Computed values

| formula | symmetry | method | result |
|---|---|---|---|
| TaNb$_5$Rh$_2$ | P-4m2 | r²SCAN | plasma frequency ω$_p$ 3.70 eV; RMS Fermi velocity 4.24 ×10⁵ m/s; ρ$_{0λ}$ product 15.9 ×10⁻¹⁶ Ω m²; ω$_p$,min 3.63 eV; largest principal plasma frequency 3.74 eV; product of resistivity and electron mean free path along the most favourable axis 15.7 ×10⁻¹⁶ Ω m² |
| La$_5$Pd$_5$Au$_2$ | C2/m | r²SCAN | plasma frequency ω$_p$ 2.75 eV; RMS Fermi velocity 3.23 ×10⁵ m/s; ρ$_{0λ}$ product 22.8 ×10⁻¹⁶ Ω m²; ω$_p$,min 2.31 eV; largest principal plasma frequency 3.07 eV; product of resistivity and electron mean free path along the most favourable axis 19.4 ×10⁻¹⁶ Ω m² |
| Sr2Pd4InSi3 | P-4m2 | r²SCAN | plasma frequency ω$_p$ 4.61 eV; RMS Fermi velocity 5.60 ×10⁵ m/s; ρ$_{0λ}$ product 13.6 ×10⁻¹⁶ Ω m²; ω$_p$,min 3.68 eV; largest principal plasma frequency 5.01 eV; product of resistivity and electron mean free path along the most favourable axis 11.1 ×10⁻¹⁶ Ω m² |
| AgAuAl | P-6m2 | r²SCAN | plasma frequency ω$_p$ 6.91 eV; RMS Fermi velocity 10.1 ×10⁵ m/s; ρ$_{0λ}$ product 11.8 ×10⁻¹⁶ Ω m²; ω$_p$,min 5.68 eV; largest principal plasma frequency 7.44 eV; product of resistivity and electron mean free path along the most favourable axis 10.7 ×10⁻¹⁶ Ω m² |
| Nb2VIr9 | P4/mmm | r²SCAN | plasma frequency ω$_p$ 5.09 eV; RMS Fermi velocity 6.63 ×10⁵ m/s; ρ$_{0λ}$ product 13.3 ×10⁻¹⁶ Ω m²; ω$_p$,min 4.53 eV; largest principal plasma frequency 5.36 eV; product of resistivity and electron mean free path along the most favourable axis 12.2 ×10⁻¹⁶ Ω m² |
| HfZr$_2$ | Pnma | r²SCAN | plasma frequency ω$_p$ 3.75 eV; RMS Fermi velocity 4.24 ×10⁵ m/s; ρ$_{0λ}$ product 15.7 ×10⁻¹⁶ Ω m²; ω$_p$,min 3.43 eV; largest principal plasma frequency 4.08 eV; product of resistivity and electron mean free path along the most favourable axis 12.0 ×10⁻¹⁶ Ω m² |
| NiPt$_3$Ga | Cmcm | r²SCAN | plasma frequency ω$_p$ 4.88 eV; RMS Fermi velocity 4.70 ×10⁵ m/s; ρ$_{0λ}$ product 12.3 ×10⁻¹⁶ Ω m²; ω$_p$,min 4.27 eV; largest principal plasma frequency 5.26 eV; product of resistivity and electron mean free path along the most favourable axis 10.4 ×10⁻¹⁶ Ω m² |
| Cu$_3$Ru$_4$O$_{12}$ | Im-3 | r2SCAN+U | plasma frequency ω$_p$ 2.98 eV; RMS Fermi velocity 3.80 ×10⁵ m/s; ρ$_{0λ}$ product 21.8 ×10⁻¹⁶ Ω m²; charge-current spin polarization P$_j$ -100 % |